First-principles data

Q: What does PBEsol on HSE06 geometries give for a complex of Be substituting for Si and Cl substituting for C (BeSi–ClC) in 4H-SiC (4H polytype, charge 0, spin 1/2, on the hexagonal site of C and the quasi-cubic site of Si, about C1 symmetry, nucleus: Si with 4 C at 1.88 to 1.89 Å and 1 Si at 2.63 Å, 2.63 Å from the atom with the most spin)?
A: The spin density integrated over the atom's Voronoi cell is 0.052 electrons.

Q: What does DD-PBE0 on HSE06 geometries give for a complex of Fe substituting for Ga and In substituting for Ga (FeGa–InGa) in monoclinic Ga2O3 (charge 0, spin 5/2, on the Ga site with 6 O at a mean 2.00 Å and the Ga site with 6 O at a mean 2.00 Å, about C1 symmetry, nucleus: Fe with 6 O at 1.94 to 2.12 Å, part of the defect and with the most spin)?
A: The spin density integrated over the atom's Voronoi cell is 4.319 electrons.